DFT results

| Formula | Symmetry | System | experimental value | Method | Remark | Result |
|---|---|---|---|---|---|---|
| ScCuSnSe2Te | Cmcm | - | - | hybrid DFT (HSE06) | doubtful: the average over energy may be far from the value at the Fermi level itself, and can even change the other way | density of states within about 0.4 eV of the Fermi level 0.027 states/eV per atom |
| AuAg2 | I4/mmm | V_Au× center, 27-atom supercell | - | DFT (PBEsol) | - | density of states within about 0.4 eV of the Fermi level 0.251 states/eV per atom |
| Al5BN3As3 | P3m1 | - | - | DFT (PBEsol) | - | density of states within about 0.4 eV of the Fermi level 0.147 states/eV per atom |
| V5Pd | C2/m | - | - | DFT (r2SCAN) | - | density of states within about 0.4 eV of the Fermi level 0.978 states/eV per atom |
| CeMo2CSi2 | P4/mmm | Ga_Si center, 1 out of 8 | - | hybrid DFT (HSE06) | - | density of states within about 0.4 eV of the Fermi level 0.521 states/eV per atom |
| Zr4AuAs | P4/mcc | Sc_Zr center, 1 out of 16 | - | hybrid DFT (HSE06) | - | density of states within about 0.4 eV of the Fermi level 0.635 states/eV per atom |
| Ba5La3S8 | R-3m | Cs_Ba center (site 2 of 3), 1 out of 10 | - | SG4 | - | density of states within about 0.4 eV of the Fermi level 0.320 states/eV per atom |
| HfMo3Se2Te6 | P3m1 | - | - | rev-vdW-DF2 | - | density of states within about 0.4 eV of the Fermi level 0.260 states/eV per atom |
| Au12CuIn3 | P4/mmm | neutral In vacancy (site 2 of 2), 32-atom cell | - | r2SCAN+rVV10 | - | density of states within about 0.4 eV of the Fermi level 0.290 states/eV per atom |
| NbRh5Si | P4/mmm | neutral N interstitial, 28-atom cell | - | hybrid DFT (HSE06) | - | density of states within about 0.4 eV of the Fermi level 0.475 states/eV per atom |
| Ba2Mg4Sn3Sb | P-4m2 | neutral Sn interstitial, 40-atom cell | - | vdW-DF3-opt1 | doubtful | density of states within about 0.4 eV of the Fermi level 0.238 states/eV per atom |
| Ca2Ag6Zn | P-3m1 | Cu_Ag center, 1 out of 18 | - | r2SCAN+rVV10 | - | density of states within about 0.4 eV of the Fermi level 0.346 states/eV per atom |
| Ti4MnCo | P2/m | - | - | DFT (LDA) | - | density of states within about 0.4 eV of the Fermi level 1.200 states/eV per atom |
| TaWS2Se2 | P3m1 | - | - | vdW-DF-C09 | - | density of states within about 0.4 eV of the Fermi level 0.363 states/eV per atom |
| Ge2SbPTe6 | Pm | - | - | revTPSS | - | density of states within about 0.4 eV of the Fermi level 0.466 states/eV per atom |
| LaRhNiP2 | Cmme | Al_Ni center, 1 out of 6 | - | TM | - | density of states within about 0.4 eV of the Fermi level 0.598 states/eV per atom |
| quadruple perovskite Fe4Cu3CdO12 | - | Cu_Fe× center, 40-atom supercell | - | DFT (r2SCAN) | doubtful | density of states within about 0.4 eV of the Fermi level 0.262 states/eV per atom; spin polarisation near the Fermi level -18.75 %; net spin moment of the cell 21.16 μB; largest spin moment on one atom 3.758 μB |
| Ti2Rh | I4/mmm | Ag_Rh center, 1 out of 9 | - | TM | - | density of states within about 0.4 eV of the Fermi level 0.645 states/eV per atom |
| LaCdIn2Al4 | P4/mmm | - | - | DFT (PBEsol) | - | density of states within about 0.4 eV of the Fermi level 0.386 states/eV per atom; highest zone-centre vibration of the computed cell 307.1 cm⁻¹ |
| Sr3CaAl8 | P3m1 | Pb_Al center (site 1 of 4), 1 out of 24 | - | TASK | - | density of states within about 0.4 eV of the Fermi level 0.406 states/eV per atom |
| Pd8Zn2As | Immm | - | - | hybrid DFT (HSE06) | - | density of states within about 0.4 eV of the Fermi level 0.265 states/eV per atom |
| YCu6Ge2 | P4/mmm | - | - | r2SCAN+rVV10 | - | density of states within about 0.4 eV of the Fermi level 0.308 states/eV per atom |
| CrMnPd6 | P4/mmm | Zn_Mn center, 1 out of 4 | - | DFT (PBEsol) | - | density of states within about 0.4 eV of the Fermi level 1.132 states/eV per atom; spin polarisation near the Fermi level 35.62 %; net spin moment of the cell 22.05 μB; largest spin moment on one atom 3.900 μB |
| HfGe2 | C2/c | Al substituting for Ge (6-fold site), 1 in 20 | - | DFT (r2SCAN) | - | density of states within about 0.4 eV of the Fermi level 0.240 states/eV per atom |
| Ba2CaPt7B2 | C2/m | Pt_i× center, 36-atom supercell | - | DFT (PBEsol) | - | density of states within about 0.4 eV of the Fermi level 0.283 states/eV per atom |
| Mn3Si | R-3m | - | Mn3Si (DO3, Fm-3m): ordered moment 1.7 μB (for Mn, B site, neutron diffraction) | vdW-DF-C09 | - | density of states within about 0.4 eV of the Fermi level 1.260 states/eV per atom; spin polarisation near the Fermi level 42.09 %; largest spin moment on one atom 1.714 μB |
| Zr3Ti5N8 | F222 | B_N center (site 2 of 5), 1 out of 16 | - | HISS | - | density of states within about 0.4 eV of the Fermi level 0.309 states/eV per atom |
| SrMn2Ge2 | Fmmm | - | - | hybrid DFT (HSE06) | - | density of states within about 0.4 eV of the Fermi level 0.300 states/eV per atom; spin polarisation near the Fermi level -23.91 %; largest spin moment on one atom 4.347 μB |
| Au4In3Sb3 | P3m1 | Cd substituting for Au (site 3 of 4), 8.33% Cd | - | DFT (r2SCAN) | doubtful | density of states within about 0.4 eV of the Fermi level 0.347 states/eV per atom |
| CaV2B6 | Immm | - | - | DFT (r2SCAN) | - | density of states within about 0.4 eV of the Fermi level 0.292 states/eV per atom; shear modulus (Hill average) 174.4 GPa; Young's modulus (Hill average) 408.7 GPa; Poisson's ratio (Hill average) 0.172; longitudinal speed of sound in a polycrystal 10.55 km/s; transverse speed of sound in a polycrystal 6.640 km/s |
| A15 Mo3Pt | Pm-3n | Ga substituting for Pt, 1 in 8 | - | DFT (r2SCAN) | - | density of states within about 0.4 eV of the Fermi level 0.910 states/eV per atom |
| NbWMo2Si8 | I4/mmm | neutral Mo vacancy, 24-atom cell | - | DFT (PBEsol) | - | density of states within about 0.4 eV of the Fermi level 0.288 states/eV per atom |